## Nd3Ni13B2 [P6/mmm]
vdW-DF3-opt2 results
unit-cell edge length a: 4.993 Å
cell length c: 10.874 Å
expt.: a = 5.005, c = 10.904 Å (hexagonal, X-ray diffraction)